ZnSc2O4 [R3m, No. 160], pressure: 12 GPa
functional: r2SCAN
unit-cell parameter a: 3.314 Å
unit-cell parameter c: 25.30 Å
calculated density: 4.541 g/cc
average nearest-neighbour interatomic distance: 1.970 Å
shortest center-to-vertex distance in the O coordination polyhedron: 1.913 Å
longest O–neighbour distance in the first coordination sphere: 2.143 Å

Al3Co [P6_3/mmc, No. 194]
functional: r²SCAN+rVV10
DOS near E_F (about ±0.2 eV): 0.175 states/eV per atom

Ga2Al2P2NSb [Pmm2, No. 25]
functional: HSE06
volume per atom: 19.1 Å3/atom

HfNiSi [P4/nmm]
functional: HSE06
calculated E_gap: 0.00 eV